DFT results

Q: What does PBEsol give for AgNaTiO3 [C2/c]?
A: The formation energy per atom is -1.93 eV per atom.

Q: What does PBEsol give for monoclinic La2 Nb1 O8 Ta1 [P2]?
A: The hole effective mass (harmonic mean over directions) is 1.870 m_e and the highest phonon frequency at q = 0 for the cell used in the calculation is 778.6 cm⁻¹.